Compound & Space group & System & Theory & Remark & Surface energy [J/m²] & observed \\
\hline
CaNi2P2 & I4/mmm & (100) surface, 5.8 Å film & PBE & doubtful: it includes the strain energy of another functional's geometry & 1.17 & - \\
TiW(010) surface & Cmmm & 9.0 Å thick & PBEsol & - & 2.68 & - \\
TlAlPAs & P3m1 & (11-20) surface, 10.3 Å film & PBEsol & - & 0.43 & - \\
cristobalite-like germanium diselenide(110) surface & I-42d & 6.1 Å thick & PBEsol & - & 0.48 & - \\
La2ScFeO6 & P-6m2 & (11-20) surface, 7.6 Å film & r2SCAN+rVV10 & not the ground state; doubtful: it includes the strain energy of another functional's geometry & 0.85 & - \\
C40 molybdenum disilicide(0001) surface & - & 4.4 Å thick & revPBE & doubtful: it includes the strain energy of another functional's geometry & 1.90 & - \\
Au & Fm-3m & (110) surface, 8.7 Å film & PW91 & doubtful: it includes the strain energy of another functional's geometry & 0.88 & Au (fcc, Fm-3m): mean surface energy 1.4 J/m² (solid surface tension) \\
ZrB12 (zirconium dodecaboride) & Fm-3m & (001) slab, 7.4 Å thick & r2SCAN & doubtful: it includes the strain energy of another functional's geometry & 4.04 & - \\
HfTiSi2(010) surface & Pmn2_1 & 19.9 Å thick & PBEsol & - & 2.85 & - \\
InAlSbAs(11-20) surface & P3m1 & 15.3 Å thick & vdW-DF-C09 & doubtful: it includes the strain energy of another functional's geometry & 0.63 & - \\
TiNbAlC & P63mc & (11-20) surface, 4.6 Å film & PET-MAD-S 1.6 (machine-learned potential) & - & 2.73 & - \\
RhCuAl4(100) surface & I422 & 12.1 Å thick & PBE & - & 1.49 & - \\